First-principles data

Ga3AlN4 (space group Pm), Si substituting for Ga (site 1 of 3), 1 in 12 by MACE-MPA-0 (machine-learned potential) → substitutional energy -1.2 eV
MgCaF₄ (space group P4/mmm, tetragonal), Na_Ca, 1 in 4 by MACE-MPA-0 (machine-learned potential) → substitutional energy 5.4 eV
Bi₅SbSe₆ (space group P3m1, trigonal), Sn_Bi (site 3 of 5), 1 in 15 by PBE+D3(BJ) → substitutional energy -0.2 eV
trigonal tellurium (space group P3₂21, trigonal), Bi_Te, 1 in 27 by PBE+D3(BJ) (remark: doubtful) → substitutional energy -0.2 eV
CuAu-ordered In₀.₅Al₀.₅As, Ge_Al, under +3% of biaxial strain in the (001) plane, 1 in 8 by MACE-MPA-0 (machine-learned potential) → substitutional energy 1.4 eV
ordered Sn₀.₂Si₀.₈C (space group P3m1, trigonal), Ge_Sn, 1 in 4 by PBEsol → substitutional energy -1.8 eV
MoN (space group P63/mmc), Bi substituting for Mo (site 1 of 2), 1 in 16 by PBE (remark: doubtful: it includes the strain energy of another functional's geometry) → substitutional energy 6.2 eV
TiS3 (space group P21/m), P substituting for S (site 2 of 3), 1 in 24 by LDA (remark: doubtful: it includes the strain energy of another functional's geometry) → substitutional energy 2.1 eV
CaK₂C₂O₆ (space group R-3m, rhombohedral), Sr_K, 1 in 8 by TPSS (remark: doubtful: it includes the strain energy of another functional's geometry) → substitutional energy 1.1 eV
Sn₂CuAg₅ (space group Pm, monoclinic), Li_Ag (site 1 of 5), 1 in 20 by PBE (remark: doubtful: it includes the strain energy of another functional's geometry) → substitutional energy -0.8 eV
strontium digallide (space group P6/mmm, hexagonal), La_Sr, 1 in 8 by PBE → substitutional energy -0.4 eV
ordered Ga₁.₅Al₀.₅O₃ (space group R3, rhombohedral), Pb_Al, 1 in 4 by PBE → substitutional energy 7.4 eV
Mg3P2 (space group Ia-3), As substituting for P (site 2 of 2), 1 in 16 by PET-OMat-S (machine-learned potential) → substitutional energy 0.2 eV
ordered SnSe₀.₅S₁.₅ (space group R-3m, rhombohedral), Te_S, 1 in 12 by optB88-vdW (remark: doubtful: it includes the strain energy of another functional's geometry) → substitutional energy 0.9 eV
In₄CdZnO₈ (space group I-4m2, tetragonal), Sn_In, 1 in 8 by r2SCAN (remark: doubtful) → substitutional energy 0.7 eV
ordered Mg₀.₂Zn₀.₈O (space group I4/mmm, tetragonal), Cu_Zn (site 2 of 2), 1 in 20 by PBEsol → substitutional energy 2.2 eV
Hf₆O (space group P-31c, trigonal), C_O, 1 in 6 by SevenNet-0 (machine-learned potential) → substitutional energy 3.9 eV
InIr₃ (space group Pm-3m, cubic), Cd_In, 1 in 8 by BLYP (remark: doubtful: it includes the strain energy of another functional's geometry) → substitutional energy 0.4 eV
NbWSe4 (space group P-6m2), V substituting for W, 1 in 4 by PBEsol (remark: doubtful: it includes the strain energy of another functional's geometry) → substitutional energy -0.3 eV
Ni₄TaTi (space group F-43m, cubic), Hf_Ti, 1 in 4 by PET-OMat-S (machine-learned potential) → substitutional energy -0.3 eV
Ti₃LiS₆ (space group P-3m1, trigonal), Cl_S (site 2 of 3), 1 in 18 by PBE+D3(BJ) → substitutional energy -0.6 eV
As4SeS (space group P3m1), I substituting for Se (site 2 of 2), 1 in 6 by PBEsol (remark: doubtful: it includes the strain energy of another functional's geometry) → substitutional energy -0.5 eV
CaBe2Ge2 (space group Cmme), In substituting for Ge (4-fold site), 1 in 12 by PET-MAD-S 1.6 (machine-learned potential) → substitutional energy 0.5 eV
SiO2 (space group I-4), B substituting for Si, 1 in 12 by PET-OMat-S (machine-learned potential) → substitutional energy 3.5 eV
GaInSSe, Mg_In in a sheet, 1 in 9 by MACE-MPA-0 (machine-learned potential) → substitutional energy -0.6 eV
ordered CdS₀.₅Te₀.₅ (space group P3m1, trigonal), In_Cd (next to 3 S and 1 Te), under +3% of biaxial strain in the (0001) plane (on the ordered crystal's own axes), 1 in 18 by LDA (remark: doubtful: it includes the strain energy of another functional's geometry) → substitutional energy 0.3 eV
ZnBaSbF (space group P4/nmm, tetragonal), In_Zn, 1 in 8 by MACE-MPA-0 (machine-learned potential) → substitutional energy -0.1 eV
zinc-blende aluminum nitride, C_N, 1 in 27 by PBEsol → substitutional energy 5.1 eV
ordered MoS₁.₅Se₀.₅ (space group P-6m2, hexagonal), Fe_Mo (site 1 of 3), 1 in 12 by PBE+D3(BJ) → substitutional energy 2.5 eV
InSc₅N₆ (space group Cmmm, orthorhombic), S_N (site 3 of 4), 1 in 12 by WC (remark: doubtful: it includes the strain energy of another functional's geometry) → substitutional energy 1.5 eV
LiAlS2 (space group P3m1), Pb substituting for Al, 1 in 9 by r2SCAN (remark: doubtful: it includes the strain energy of another functional's geometry) → substitutional energy 2.4 eV
ordered WS₁.₅Se₀.₅ (space group P3m1, trigonal), I_S (site 3 of 3), 1 in 12 by rVV10 → substitutional energy 2.3 eV